[DFT (r2SCAN)] V8C6Se (Immm, no. 71), spin-unpolarized: density = 5.90 g/cm³, cohesive energy = 6.09 eV/atom, states at Fermi level = 0.478 per eV per atom
[r2SCAN+rVV10] (010)-oriented RuZrH3 surface (Cmcm, no. 63): work function = 3.63 eV
[DFT (r2SCAN)] (010)-oriented Ta12ScBi3O36 surface (Cm, no. 8) (remark: may be polar): surface energy = 1.40 J/m2
[r2SCAN+rVV10] (110)-oriented W2Sc5C7 surface (Cmmm, no. 65): surface energy = 2.18 J/m2
[DFT (r2SCAN)] SrCaPb (Pnma) (remark: no self-trapped carrier was found): hole self-trapping energy = 0.00 eV
[r2SCANh] Mg16ZrTi7O32 (C2): net moment = 0.00 μB/atom
[DFT-PBEsol] B82-Zr2Al (P63/mmc): density = 5.81 g/cm³, energy above competing phases = 22 meV/atom, states at Fermi level = 0.89 per eV per atom; vs expt.: Zr2Al (phase not stated): density 5.654 g/cm³ (X-ray density)
[DFT (r2SCAN)] (010)-oriented Nb3Hf surface (Immm, no. 71): work function = 4.57 eV